Calculated properties

NbBSe in R-3m, #166, sheet, 1 ML by vdW-DF-C09 → N(E) within ~0.2 eV of EF 0.241 states/eV per atom
Np2NSb in R-3m, #166 by PBEsol+SOC → N(E) within ~0.2 eV of EF 2.038 states/eV per atom, maximum local spin moment 2.906 Bohr magnetons, max. abs. orbital moment on a single atom 2.432 Bohr magnetons
BaIrPtGa2 in P4/nmm, (100) surface, 10.9 Å film by LDA → N(E) within ~0.2 eV of EF 0.497 states/eV per atom
Ti3Pt2PdZn2Al in Amm2, (010) surface, 19.3 Å film by LDA → N(E) within ~0.2 eV of EF 0.804 states/eV per atom
Mg4AgIn5(110) surface in P4/mmm, #123, thickness t = 4.5 Å by r²SCAN (remark: doubtful) → N(E) within ~0.2 eV of EF 0.439 states/eV per atom
Y2NBi(100) surface in P4/nmm, #129, thickness t = 11.3 Å by PBEsol → N(E) within ~0.2 eV of EF 0.148 states/eV per atom
Y2Pt3Cu(10-10) surface in P63/mmc, #194, thickness t = 9.4 Å by optB88-vdW → N(E) within ~0.2 eV of EF 0.556 states/eV per atom
PtIn5(110) surface in I4/mcm, #140, thickness t = 7.0 Å by PBEsol → N(E) within ~0.2 eV of EF 0.506 states/eV per atom
ZrTaC2 in Pmmn, #59 by r²SCAN+rVV10 → N(E) within ~0.2 eV of EF 0.259 states/eV per atom
NbVFe2 in P4/mmm by LDA → N(E) within ~0.2 eV of EF 1.086 states/eV per atom, Fermi velocity averaged over the Fermi surface 2.751 10⁵ m/s, maximum local spin moment 0.000 Bohr magnetons
CrSi2-type NbGe2 by r²SCAN+SOC → N(E) within ~0.2 eV of EF 0.382 states/eV per atom
Y6In2N in Fm-3m, #225 by WC → N(E) within ~0.2 eV of EF 0.760 states/eV per atom
ScAgSn(11-20) surface in P-6m2, #187, thickness t = 7.0 Å by r²SCAN → N(E) within ~0.2 eV of EF 0.711 states/eV per atom
HfTiFeIr(110) surface in F-43m, #216, thickness t = 4.4 Å by PBEsol → N(E) within ~0.2 eV of EF 0.889 states/eV per atom, maximum local spin moment 0.000 Bohr magnetons
NiCu3(11-20) surface in P-6m2, #187, thickness t = 5.0 Å by PBEsol → N(E) within ~0.2 eV of EF 0.730 states/eV per atom, degree of spin polarisation around EF -44.12 %, maximum local spin moment 0.459 Bohr magnetons
Ag2CuAl4 in Imm2, (010) surface, 5.8 Å film by HSE06 (remark: doubtful: the cell's symmetry or starting geometry may have kept it from a lower structure) → N(E) within ~0.2 eV of EF 0.312 states/eV per atom
Nb2GaC(11-20) surface in R-3m, #166, thickness t = 9.4 Å by mBEEF → N(E) within ~0.2 eV of EF 0.549 states/eV per atom
CaLaPd4Ge2 in P-6m2 by r²SCAN+SOC → N(E) within ~0.2 eV of EF 0.543 states/eV per atom
Hf3NbAl2C2 in P3m1, (11-20) surface, 8.0 Å film by optB88-vdW → N(E) within ~0.2 eV of EF 0.621 states/eV per atom
MoIr5(110) surface in C2/m, #12, thickness t = 10.4 Å by r²SCAN → N(E) within ~0.2 eV of EF 0.977 states/eV per atom
YNiAl3 in Pnma, (001) surface, 10.6 Å film by r²SCAN → N(E) within ~0.2 eV of EF 0.443 states/eV per atom
TiRh3 in Pm-3m, #221 by r²SCAN → N(E) within ~0.2 eV of EF 0.858 states/eV per atom, Fermi velocity averaged over the Fermi surface 4.267 10⁵ m/s
WTi2VC4(11-20) surface in R3m, #160, thickness t = 6.0 Å by r²SCAN → N(E) within ~0.2 eV of EF 0.457 states/eV per atom
RhSb3S8 in R-3m, sheet, 2 layers by HSE06+D3(BJ) → N(E) within ~0.2 eV of EF 0.365 states/eV per atom